crystal	symmetry	case	theory	result
Bi4 Na1 Ni4 Sc5 Te2	#156	temperature: 300	Boltzmann equation in the hybrid HSE06	mean relative phonon linewidth at room temperature (HSE06) 1.2 %; fractional contribution of the wave-like channel to κ_ph at room temperature (BTE, HSE06 force constants) 3.92 %
LiCuO2 (lithium copper oxide)	#12	temperature: 300	Boltzmann equation in the hybrid HSE06	mean relative phonon linewidth at room temperature (HSE06) 8.2 %
MnGaO3 (manganese gallium oxide)	#51	temperature: 300	Boltzmann equation in the hybrid HSE06	mean relative phonon linewidth at room temperature (HSE06) 3.0 %; fractional contribution of the wave-like channel to κ_ph at room temperature (BTE, HSE06 force constants) 3.94 %
Ag1 Cu1 Si1 Sr1 Te4	#144	temperature: 300	Boltzmann equation in the hybrid HSE06	mean relative phonon linewidth at room temperature (HSE06) 11.7 %